Simulation summary

[HSE06-D3(BJ)//r2SCAN+rVV10] methylated amorphous SiO2 (a model of SiOCH), with 2.8 Si-CH3 and 1.4 OH per nm², reaction [C2H3O2]* + Ru(cymene)(chd) → [C2H3O2]Ru(cymene)* + chd (Ru(cymene)(chd) = (1,3-cyclohexadiene)(p-cymene)ruthenium) at a full inhibitor layer of acetic acid (bound by AcOH + OH* → C2H3O2* + H2O; 0.7 per nm²), 1.45 nm² cell (remark: not checked against measurements; from a constrained structure, not a true saddle; one patch of a glass that a learned potential made; the constraint may raise the top; the slab may have a lower form; the true top may be higher): E_TS − E(separated reactants) = 2.50 eV, activation barrier relative to the adsorbed state = 3.38 eV
[rev-vdW-DF2//r2SCAN+rVV10] clean copper (111) surface, reaction HfCl4 → HfCl3* + Cl* at a full inhibitor layer of pyrrole (bound by pyrrole → C4H4N* + ½ H2; 4.0 per nm²), 1.48 nm² supercell (remark: not checked against measurements; an unconfirmed saddle; the inhibitors move aside, over an unknown barrier): E_TS − E(separated reactants) = -0.50 eV, activation barrier relative to the adsorbed state = 0.41 eV, change in transition-state energy due to the inhibitor (inhibited − uninhibited, most favorable site on each) = 0.14 eV